{"compound": "a-SiO2 with a surface OH coverage of 4.1 per nm²", "system": "reaction O-H* + Ru(EtCp)2 → O-Ru(EtCp)* + EtCpH (Ru(EtCp)2 = bis(ethylcyclopentadienyl)ruthenium) at a full inhibitor layer of pivalic acid (bound by tBuCOOH + OH* → C5H9O2* + H2O; 2.8 per nm²), less one molecule per cell,, 1.45 nm² cell, gas at 10 Pa", "method": "transition-state theory on r2SCAN+rVV10", "remark": "not checked against measurements; an unconfirmed saddle; one patch of a glass that a learned potential made; the separated products may be too high; the slab has a lower form; with estimated vibrations", "common logarithm of the net per-site reaction rate in s⁻¹ at 150 °C, competition from other reactions ignored": -20.2, "common logarithm of the net per-site reaction rate in s⁻¹ at 250 °C, competition from other reactions ignored": -16.1, "common logarithm of the net per-site reaction rate in s⁻¹ at 350 °C, competition from other reactions ignored": -13.4}
{"compound": "a-Al2O3 with a surface OH coverage of 7.2 per nm²", "system": "reaction [C5H9O2]* + Mo(CO)6 → [C5H9O2]Mo(CO)5* + CO at a full inhibitor layer of pivalic acid (bound by tBuCOOH + OH* → C5H9O2* + H2O; 3.6 per nm²), 1.11 nm² cell, gas at 10 Pa", "method": "transition-state theory on r2SCAN+rVV10", "remark": "not checked against measurements; one patch of a glass that a learned potential made; the slab has a lower form; with estimated vibrations", "common logarithm of the net per-site reaction rate in s⁻¹ at 150 °C, competition from other reactions ignored": -18.7, "common logarithm of the net per-site reaction rate in s⁻¹ at 250 °C, competition from other reactions ignored": -15.2, "common logarithm of the net per-site reaction rate in s⁻¹ at 350 °C, competition from other reactions ignored": -12.8}
{"compound": "a-Si3N4 with 4.3 NH2/nm² and 4.3 NH/nm²", "system": "reaction N-H* + MoO2Cl2 → N-MoO2Cl* + HCl at a full inhibitor layer of methanesulfonic acid (bound by MeSO3H + NH2* → CH3SO3* + NH3; 3.4 per nm²), 1.16 nm² cell, gas at 10 Pa", "method": "transition-state theory on HSE06-D3(BJ)//r2SCAN+rVV10", "remark": "not checked against measurements; its edge-sharing tetrahedra may be unusually reactive; one patch of a glass that a learned potential made; the slab has a lower form; with estimated vibrations", "common logarithm of the net per-site reaction rate in s⁻¹ at 250 °C, competition from other reactions ignored": -8.4, "common logarithm of the net per-site reaction rate in s⁻¹ at 400 °C, competition from other reactions ignored": -6.7, "common logarithm of the net per-site reaction rate in s⁻¹ at 550 °C, competition from other reactions ignored": -5.6}
{"compound": "a-HfO2 with a surface OH coverage of 6.7 per nm²", "system": "reaction O-H* + HfCp(NMe2)3 → O-Hf(C5H5)(NMe2)2* + HNMe2 (HfCp(NMe2)3 = (cyclopentadienyl)tris(dimethylamido)hafnium) at a full inhibitor layer of benzenethiol (bound by PhSH + OH* → C6H5S* + H2O; 4.2 per nm²), less one molecule per cell,, 1.19 nm² cell, gas at 10 Pa", "method": "transition-state theory on r2SCAN+rVV10", "remark": "not checked against measurements; a surface atom is drawn up, over an unknown barrier; from a constrained structure, not a true saddle; one patch of a glass that a learned potential made; the true top may be higher; with estimated vibrations", "common logarithm of the net per-site reaction rate in s⁻¹ at 150 °C, competition from other reactions ignored": -7.9, "common logarithm of the net per-site reaction rate in s⁻¹ at 250 °C, competition from other reactions ignored": -7.8, "common logarithm of the net per-site reaction rate in s⁻¹ at 350 °C, competition from other reactions ignored": -7.7}
{"compound": "bare Ru(0001)", "system": "reaction [C4H10O3P]H* + HfI4 → [C4H10O3P]HfI3* + HI at a full inhibitor layer of butylphosphonic acid (bound by BuPO3H2 → PC4H10O3* + ½ H2; 5.7 per nm²), 1.57 nm² cell, gas at 10 Pa", "method": "transition-state theory on optB88-vdW//r2SCAN+rVV10", "remark": "not checked against measurements; from a constrained structure, not a true saddle; the final products' energy is unknown; the reference layer relaxed to a lower form; with estimated vibrations", "common logarithm of the net per-site reaction rate in s⁻¹ at 150 °C, competition from other reactions ignored": -42.2, "common logarithm of the net per-site reaction rate in s⁻¹ at 250 °C, competition from other reactions ignored": -34.5, "common logarithm of the net per-site reaction rate in s⁻¹ at 350 °C, competition from other reactions ignored": -29.2}
{"compound": "bare W(110)", "system": "reaction Hf(OtBu)4 → C16H35HfO4* + H* (by C-H scission; Hf(OtBu)4 = tetrakis(tert-butoxo)hafnium) at a full inhibitor layer of bis(dimethylamino)dimethylsilane (bound by SiMe2(NMe2)2 → SiC4H12N* + C2H6N*; 1.3 per nm²), less one molecule per cell,, 1.48 nm² cell, gas at 10 Pa", "method": "transition-state theory on optB88-vdW//r2SCAN+rVV10", "remark": "not checked against measurements; assumes that the H is carried off; crowded by its periodic images; with estimated vibrations", "common logarithm of the net per-site reaction rate in s⁻¹ at 150 °C, competition from other reactions ignored": -2.9, "common logarithm of the net per-site reaction rate in s⁻¹ at 250 °C, competition from other reactions ignored": -3.8, "common logarithm of the net per-site reaction rate in s⁻¹ at 350 °C, competition from other reactions ignored": -4.3}
{"compound": "amorphous Si2N2O functionalized with NH2 at 1.7/nm², OH at 3.4/nm² and NH at 3.4/nm²", "system": "reaction N-H* + MoCl5 → N-MoCl4* + HCl at a full inhibitor layer of (dimethylamino)trimethylsilane (bound by SiMe3(NMe2) + H* → SiC3H9* + C2H7N; 2.5 per nm²), 1.18 nm² cell, gas at 10 Pa", "method": "transition-state theory on HSE06-D3(BJ)//r2SCAN+rVV10", "remark": "not checked against measurements; its edge-sharing tetrahedra may be unusually reactive; its electronic state is in doubt; one patch of a glass that a learned potential made; the slab has a lower form; with estimated vibrations", "common logarithm of the net per-site reaction rate in s⁻¹ at 250 °C, competition from other reactions ignored": -1.9, "common logarithm of the net per-site reaction rate in s⁻¹ at 400 °C, competition from other reactions ignored": -2.2, "common logarithm of the net per-site reaction rate in s⁻¹ at 550 °C, competition from other reactions ignored": -2.3}
{"compound": "bare C54-phase TiSi2(001)", "system": "reaction Hacac → C5H7O2* + H* (by C-H scission, with further changes of bonds; Hacac = acetylacetone (enol)), 1.57 nm² cell, gas at 10 Pa", "method": "transition-state theory on optB88-vdW//r2SCAN+rVV10", "remark": "r2SCAN+rVV10 missed its lab check on sticking probabilities; assumes that the H is carried off; other bonds change too; the slab has a lower form; with estimated vibrations", "common logarithm of the net per-site reaction rate in s⁻¹ at 150 °C, competition from other reactions ignored": -3.8, "common logarithm of the net per-site reaction rate in s⁻¹ at 250 °C, competition from other reactions ignored": -0.8, "common logarithm of the net per-site reaction rate in s⁻¹ at 350 °C, competition from other reactions ignored": 1.2, "common logarithm of the net per-site reaction rate in s⁻¹ at 450 °C, competition from other reactions ignored": 2.7}
{"compound": "Si(110) slab with one H adsorbed on each Si atom of the top layer", "system": "reaction Si-H* + Si2H6 → Si-SiH3* + SiH4, 1.25 nm² cell, gas at 10 Pa", "method": "transition-state theory on ωB97M-V//r2SCAN+rVV10", "remark": "r2SCAN+rVV10 missed its lab check on sticking probabilities", "common logarithm of the net per-site reaction rate in s⁻¹ at 150 °C, competition from other reactions ignored": -28.1, "common logarithm of the net per-site reaction rate in s⁻¹ at 250 °C, competition from other reactions ignored": -22.6, "common logarithm of the net per-site reaction rate in s⁻¹ at 350 °C, competition from other reactions ignored": -18.8, "common logarithm of the net per-site reaction rate in s⁻¹ at 450 °C, competition from other reactions ignored": -16.1}
{"compound": "bare Mo(110)", "system": "reaction MoOF4 → MoOF3* + F* at a full inhibitor layer of butanethiol (bound by BuSH → C4H9S* + ½ H2; 5.9 per nm²), 1.54 nm² cell, gas at 10 Pa", "method": "transition-state theory on rev-vdW-DF2//r2SCAN+rVV10", "remark": "not checked against measurements; from a constrained structure, not a true saddle; its electronic state is in doubt; the adsorbed precursor is ionized, so this holds only at about one per cell; the inhibitors move aside, over an unknown barrier; the product can fall back, so it assumes a further step that takes 1 s; the top may be a constrained point on the way into the layer; with estimated vibrations", "common logarithm of the net per-site reaction rate in s⁻¹ at 250 °C, competition from other reactions ignored": -8.7, "common logarithm of the net per-site reaction rate in s⁻¹ at 400 °C, competition from other reactions ignored": -6.8, "common logarithm of the net per-site reaction rate in s⁻¹ at 550 °C, competition from other reactions ignored": -7.2}
{"compound": "a-Ta2O5 with a surface OH coverage of 4.7 per nm²", "system": "reaction O-H* + HfCp(OMe)3 → O-Hf(OMe)3* + CpH (HfCp(OMe)3 = (cyclopentadienyl)trimethoxohafnium), 1.27 nm² cell, gas at 10 Pa", "method": "transition-state theory on rev-vdW-DF2//r2SCAN+rVV10", "remark": "this method missed its lab check on sticking probabilities; includes a rearrangement of the surface; one patch of a glass that a learned potential made; the slab has a lower form; with estimated vibrations", "common logarithm of the net per-site reaction rate in s⁻¹ at 150 °C, competition from other reactions ignored": 3.9, "common logarithm of the net per-site reaction rate in s⁻¹ at 250 °C, competition from other reactions ignored": 2.3, "common logarithm of the net per-site reaction rate in s⁻¹ at 350 °C, competition from other reactions ignored": 0.9, "common logarithm of the net per-site reaction rate in s⁻¹ at 450 °C, competition from other reactions ignored": -0.1}
{"compound": "Si0.5Ge0.5(100), with OH on each dimer's Si and H on its Ge, on alternate sides of the row", "system": "reaction OH* + BuSH → SBu* + H2O (BuSH = butanethiol), 1.22 nm² cell, gas at 10 Pa", "method": "transition-state theory on ωB97M-V//r2SCAN+rVV10", "remark": "r2SCAN+rVV10 missed its lab check on sticking probabilities; one random arrangement of the alloy; with estimated vibrations", "common logarithm of the net per-site reaction rate in s⁻¹ at 150 °C, competition from other reactions ignored": -11.8, "common logarithm of the net per-site reaction rate in s⁻¹ at 250 °C, competition from other reactions ignored": -9.8, "common logarithm of the net per-site reaction rate in s⁻¹ at 350 °C, competition from other reactions ignored": -8.5, "common logarithm of the net per-site reaction rate in s⁻¹ at 450 °C, competition from other reactions ignored": -7.5}
{"compound": "amorphous RuO2 film on Ru(0001) bearing 3.8 OH/nm² (model of the native oxide on Ru)", "system": "reaction [C6H5N]H* + Hf(NMe2)4 → [C6H5N]Hf(NMe2)3* + HNMe2 (Hf(NMe2)4 = tetrakis(dimethylamido)hafnium) at a full inhibitor layer of aniline (bound by aniline + OH* → C6H6N* + H2O; 3.8 per nm²), less one molecule per cell,, 1.57 nm² cell, gas at 10 Pa", "method": "transition-state theory on optB88-vdW//r2SCAN+rVV10", "remark": "not checked against measurements; its electronic state is in doubt; one patch of a glass that a learned potential made; with estimated vibrations", "common logarithm of the net per-site reaction rate in s⁻¹ at 150 °C, competition from other reactions ignored": -3.4, "common logarithm of the net per-site reaction rate in s⁻¹ at 250 °C, competition from other reactions ignored": -3.7, "common logarithm of the net per-site reaction rate in s⁻¹ at 350 °C, competition from other reactions ignored": -3.9}
{"compound": "O-terminated TiN(111) with 1 ML O on the sites of the next N layer and H on 1/3 of the O atoms", "system": "reaction O-H* + MoOF4 → O-MoOF3* + HF, 0.93 nm² cell, gas at 10 Pa", "method": "transition-state theory on rev-vdW-DF2//r2SCAN+rVV10", "remark": "this method missed its lab check on sticking probabilities; crowded by its periodic images; the adsorbed molecule is an ion; with estimated vibrations", "common logarithm of the net per-site reaction rate in s⁻¹ at 150 °C, competition from other reactions ignored": 4.3, "common logarithm of the net per-site reaction rate in s⁻¹ at 250 °C, competition from other reactions ignored": 4.2, "common logarithm of the net per-site reaction rate in s⁻¹ at 350 °C, competition from other reactions ignored": 4.2, "common logarithm of the net per-site reaction rate in s⁻¹ at 450 °C, competition from other reactions ignored": 4.1}
{"compound": "Cu2O(100) with 5.6 bridging OH per nm² (a model of copper's native oxide)", "system": "reaction Ru(tmm)(CO)3 → Ru(tmm)(CO)2* + CO (Ru(tmm)(CO)3 = tricarbonyl(trimethylenemethane)ruthenium) at a full inhibitor layer of acetic acid (bound by AcOH + OH* → C2H3O2* + H2O; 5.6 per nm²), 1.43 nm² cell, gas at 10 Pa", "method": "transition-state theory on r2SCAN+rVV10", "remark": "not checked against measurements; a surface atom is drawn up, over an unknown barrier; from a constrained structure, not a true saddle; its electronic state is in doubt; the final products' energy is unknown; with estimated vibrations", "common logarithm of the net per-site reaction rate in s⁻¹ at 150 °C, competition from other reactions ignored": -42.1, "common logarithm of the net per-site reaction rate in s⁻¹ at 250 °C, competition from other reactions ignored": -34.3, "common logarithm of the net per-site reaction rate in s⁻¹ at 350 °C, competition from other reactions ignored": -29.0}
{"compound": "a-WO3 with 4.1 OH/nm² (W native oxide model)", "system": "reaction O-H* + HfCp2Me2 → O-Hf(C5H5)2Me* + CH4 (HfCp2Me2 = bis(cyclopentadienyl)dimethylhafnium), 1.46 nm² cell, gas at 10 Pa", "method": "transition-state theory on HSE06-D3(BJ)//r2SCAN+rVV10", "remark": "r2SCAN+rVV10 missed its lab check on sticking probabilities; a lower path may exist; one patch of a glass that a learned potential made", "common logarithm of the net per-site reaction rate in s⁻¹ at 150 °C, competition from other reactions ignored": 4.1, "common logarithm of the net per-site reaction rate in s⁻¹ at 250 °C, competition from other reactions ignored": 4.1, "common logarithm of the net per-site reaction rate in s⁻¹ at 350 °C, competition from other reactions ignored": 4.0, "common logarithm of the net per-site reaction rate in s⁻¹ at 450 °C, competition from other reactions ignored": 3.9}
{"compound": "AlN(0001), with NH2 on three in four of the top Al atoms and NH3 on the rest, carrying the product of N-H* + Mo(NtBu)2(NMe2)2 → N-Mo(NtBu)2(NMe2)* + HNMe2", "system": "reaction Mo(NtBu)2(NMe2)* + H2 → MoH(NtBu)2* + HNMe2, 1.00 nm² cell, gas at 10 Pa", "method": "transition-state theory on optB88-vdW//r2SCAN+rVV10", "remark": "not checked against measurements; the adsorbed and transition states count from slightly different forms of the surface; the polar slab has an unscreened field; the precursor's own reaction is doubtful; the reference surface relaxed to a lower form", "common logarithm of the net per-site reaction rate in s⁻¹ at 150 °C, competition from other reactions ignored": -17.7, "common logarithm of the net per-site reaction rate in s⁻¹ at 250 °C, competition from other reactions ignored": -13.9, "common logarithm of the net per-site reaction rate in s⁻¹ at 350 °C, competition from other reactions ignored": -11.2, "common logarithm of the net per-site reaction rate in s⁻¹ at 450 °C, competition from other reactions ignored": -9.3}